Task: estimate the r2SCAN result for Al in place of Si at the interface of Ti5Si3(10-11) on Si(001) (0.56×10¹⁴ per cm²) (remark: another sort of site lies lower; a nearly equal site gives another shift; an idealized interface; this method failed its lab check).
Answer: electron barrier change due to interface doping, ΦBn(doped) − ΦBn(clean) 0.12 eV

Q: What does r2SCAN give for Se_P at the Au(001)/InP(001) interface (1.43×10¹⁴ per cm²) (remark: the Fermi level reaches a band edge; a lone dopant may differ; an idealized interface; this method failed its lab check on Si and Ge)?
A: The electron barrier change due to interface doping, ΦBn(doped) − ΦBn(clean) is -0.31 eV.

Task: estimate the r2SCAN result for oxygen on an interstitial interface site of a NiGe(101) film on Ge(111) (0.9×10¹⁴ per cm²) (remark: another sort of site lies lower; the Fermi level reaches a band edge; an idealized interface; this method failed its lab check).
Answer: electron barrier change due to interface doping, ΦBn(doped) − ΦBn(clean) 0.03 eV

Q: What does r2SCAN give for Se_As at the Pt(001)/GaAs(001) interface (1.56×10¹⁴ per cm²) (remark: a lone dopant may differ; an idealized interface; this method failed its lab check on Si and Ge)?
A: The electron barrier change due to interface doping, ΦBn(doped) − ΦBn(clean) is 0.00 eV.